formula, symmetry, case, method, remark, result
Ca2ZnNAs (010) surface, "P21/m, #11", 3.8 Å film, HSE06, -, mean nearest-neighbour (NN) spacing 2.154 Å; slab thickness between the outermost nuclei 2.496 Å; shortest nearest-neighbor distance 1.909 Å
CoPdNi2, P4/mmm, "(110) surface, 7.3 Å film", PBEsol, -, density of electronic states g(E) within roughly 0.2 eV on either side of the Fermi level 1.321 states/eV per atom; DOS spin polarization near EF -68.47 %; max. atomic spin moment ms 1.944 μ_B
Cs2FeNiC6N6, "Fm-3m, #225", "neutral N_C center, 32-atom cell, from the pure elements", HSE06, doubtful: it includes the strain energy of another functional's geometry, E_form 1.79 eV
HgZn5Te6, "P-4m2, #115", "neutral V_Zn center (site 2 of 3), 24-atom cell", DD-r²SCANH, "doubtful: the moment doesn't fit the electron count, so bands are partly filled on this k-mesh", calculated largest energy gap near the Fermi level 1.158 eV; calculated energy gap between occupied and unoccupied states 0.000 eV; net spin magnetisation per cell 1.25 μ_B; max. atomic spin moment ms 0.271 μ_B
TaMo (010) surface, "C2/m, #12", 4.5 Å film, HISS+SOC, doubtful: it includes the strain energy of another functional's geometry, surface energy σ 3.22 J/m²
MgWPt2, "P4/mmm, #123", "neutral V_Pt center, 32-atom cell", r²SCAN+D3(BJ)+SOC, -, density of electronic states g(E) within roughly 0.4 eV on either side of the Fermi level 0.451 states/eV per atom
Fr2ScInCl6 (110) surface, "Fm-3m, #225", 11.6 Å film, HSE06, -, mean nearest-neighbour (NN) spacing 2.779 Å; slab thickness between the outermost nuclei 11.01 Å; shortest nearest-neighbor distance 2.407 Å
Mg14YSn, "P-6m2, #187", "neutral V_Mg center (next to 10 Mg and 2 Y), 32-atom cell, from the pure elements", rMS-RPBEl, doubtful: it includes the strain energy of another functional's geometry, E_form 1.17 eV
RbCaCl3 (100) surface, "P4/mbm, #127", 11.1 Å film, HSE06, -, surface energy σ 0.25 J/m²
WMoS2Te2, -, nanosheet, HSE06, -, calculated largest energy gap near the Fermi level 1.567 eV; calculated energy gap between occupied and unoccupied states 1.567 eV
NbRh, "Pmma, #51", "Cd_Rh center (site 1 of 2), 1 in 12", PBEsol, -, substitutional energy 1.64 eV
LaBiO4, -, "film with its surfaces parallel to the (001) planes, about 10 Å thick (on the ordered crystal's own axes), with S for the outermost O", HISS, -, EA 5.32 eV
Cu2ZnIn2SeS4, "Cm, #8", -, r²SCAN0, -, calculated Eg 1.75 eV
MnIr3, "I4/mmm, #139", "neutral N_i center, 32-atom cell, Ir-rich", r²SCAN+rVV10, doubtful: it includes the strain energy of another functional's geometry, E_form 2.43 eV
Cs2InCrI2Cl4, "I4/mmm, #139", -, LDA, -, max. atomic spin moment ms 3.236 μ_B
MgAu3Zn4 (010) surface, "C2/m, #12", 7.3 Å film, PBEsol, -, surface energy σ 1.19 J/m²
AuAg2In, "P-3m1, #164", -, r²SCAN, -, E_f 0.01 eV/atom
CsTlZn2Sb2, "P-3m1, #164", "neutral V_Zn center, 24-atom cell, from the pure elements", r²SCAN, -, E_form 1.49 eV
In2AlGa3P6, "Cm, #8", -, PET-OMAD-S (machine-learned potential), -, E_f -0.22 eV/atom
Zr2IrP, P21/m, "(010) surface, 3.8 Å film", r²SCAN, -, WF 3.63 eV
Ti2Ni3Cu3, "R32, #155", "neutral Ni_Ti center, 32-atom cell", r²SCAN, -, density of electronic states g(E) within roughly 0.4 eV on either side of the Fermi level 0.568 states/eV per atom
H2PbAlO2F3, P-1, -, r²SCAN, -, E_f -2.43 eV/atom
NaNbO3, Pmc21, "neutral O vacancy (site 2 of 4), 40-atom cell, from the pure elements", MACE-MPA-0 (machine-learned potential), doubtful: a label or description may not fit the structure that was computed, E_form 4.29 eV
GaTaO4, "Pbcn, #60", -, r²SCAN+D3(BJ), -, electron effective mass m* 0.82 m_0
fcc Fe, Fm-3m, "Zn substituting for Fe, 1 in 27", HISS, -, density of electronic states g(E) within roughly 0.4 eV on either side of the Fermi level 0.486 states/eV per atom; DOS spin polarization near EF -46.71 %; net spin magnetisation per cell 78.34 μ_B; max. atomic spin moment ms 3.187 μ_B
Gd2Te3 (100) surface, "Pnma, #62", 11.9 Å film, TASK, -, magnetic moment 2.80 μB per atom
Hf3Cr2Mn7, "C2/m, #12", "neutral V_Hf center (16-fold site), 36-atom cell", r²SCAN, doubtful: the cell may not be fully relaxed, net spin magnetisation per cell 43.28 μ_B; max. atomic spin moment ms 3.471 μ_B
Sr2CaPt7Si2, "C2/m, #12", "neutral V_Pt center (site 2 of 3), 36-atom cell, from the pure elements", HSE06, doubtful: it includes the strain energy of another functional's geometry, E_form 2.43 eV
MnFe8Pt2Pd, Pm, "neutral Fe-on-Pt antisite (next to 11 Fe and 1 Mn), 24-atom cell, from the pure elements", PBEsol, not the ground state, E_form 0.93 eV
Ga3AlN3P, "R3m, #160", "As_N center, 16.7% As", r²SCAN, -, a-axis length 6.879 Å; unit cell dimension c 8.474 Å; mean dopant–neighbour distance over the 4 closest atoms 2.293 Å; relative change in volume per atom 10.08 %
Rh3NiGa2, "P-3m1, #164", -, MACE-MPA-0 (machine-learned potential), -, E_f -0.50 eV/atom
Cd7S3Se2Te2, Imm2, "As substituting for Te, 1 in 4", r²SCAN, doubtful, substitutional energy 1.51 eV